Computed values

[rev-vdW-DF2//r2SCAN+rVV10] Si(111) whose top-layer Si atoms each carry one F, etch step (*Si)3SiF + FNO(g) → (*Si)2SiF2 + *Si(NO) (FNO breaking the Si-Si back bond), simulation cell with a 1.15 nm² cross-section parallel to the surface (remark: r2SCAN+rVV10 missed its lab check on barriers; a lower path may exist; a structure isn't fully relaxed; its electronic state is in doubt; the path was followed in a higher electronic state): activation energy from an intermediate = 0.52 eV
[rev-vdW-DF2//r2SCAN+rVV10] amorphous SiO2 after drying, with exposed, strained Si and a free OH coverage of 1.4 per nm², reaction BCl3 → BCl2* + Cl* (opening one of the surface's Si-O bonds), cell footprint 1.45 nm² (remark: r2SCAN+rVV10 missed its lab check on barriers; one patch of a glass that a learned potential made; the slab has a lower form): activation barrier from the adsorbed state = 0.23 eV, apparent activation energy relative to the separated reactants = -0.23 eV
[r2SCAN+rVV10] Si0.5Ge0.5(100) 2×1 with a single F bonded to each dimer atom, etch step (*Ge)2SiF2 + F(g) → (*Ge)SiF3 + *Ge• (F• breaking the Si-Ge back bond, from the Si side; once the site has reacted with 1 F2), bonded neighbors of one Si in the initial state: F (1.58 Å), F (1.59 Å), Ge (2.37 Å), Ge (2.37 Å), lateral cell area 1.22 nm² (remark: this method missed its lab check on barriers; no saddle was found; one random arrangement of the alloy; semilocal DFT tends to lower or remove radicals' barriers): transition-state energy relative to the initial state of the path = 0.00 eV